compound  case  functional  remark  result
clean TiN(100) slab  surface Ti atom (bonded to 5 N, and to O of the adsorbate; 0.1 Å below the adsorbate-free surface's top heavy atom; one of 2 alike) beside intact adsorbed MeSO3H, coverage = 0.86/nm2  PBEsol ΔSCF on r²SCAN+rVV10 geometries  its lab check passed, but had no case like this; its calibration, in a metal, may not carry over; at best metastable, as a reacted form is lower  titanium 2p3/2 electron binding energy below the Fermi level after calibration against a single experimental peak 454.80 eV
pristine C54 TiSi$_2$(001)  surface Ti atom (bonded to 8 Si, and to Cl of the adsorbate; 0.1 Å above the adsorbate-free surface's top heavy atom) beside intact adsorbed MoO2Cl2, coverage = 0.64/nm2  r²SCAN ΔSCF on r²SCAN+rVV10 geometries  its lab check passed, but had no case like this; the thin slab distorts; the surface is metastable, as it has a lower form; partly dissociated, with a bond stretched by over 18%; its calibration, in a metal, may not carry over; at best metastable, as a reacted form is lower  titanium 2p3/2 electron binding energy below the Fermi level after calibration against a single experimental peak 454.10 eV
fluorinated anatase TiO2(001), with 4.7 terminal F per nm²  surface Ti atom (bonded to 5 O; 1.6 Å below the surface's top heavy atom; one of 3 alike)  PBEsol ΔSCF on r²SCAN+rVV10 geometries  its lab check passed, but had no case like this; the real surface's full reconstruction is left out; its calibration, in a metal, may not carry over; less sure for a transition metal in a compound  E$_B$(Ti 2p3/2) (E$_{vac}$ = 0, calibrated to one experimental line) 463.75 eV